DFT results

| compound | space group | method | remark | result |
|---|---|---|---|---|
| WVS2Se2 | #156 | PBE+D3(BJ) | - | density of states N(E) averaged over approximately EF ± 0.2 eV 0.294 states/eV per atom; spin polarisation near the Fermi level -36.76 %; maximum site-projected spin moment 0.733 μ_B |
| magnesium germanium nitride (MgGeN2) | #156 | PBE+D3(BJ) | doubtful | direction-averaged hole mass mh (harmonic mean) 0.454 m₀ |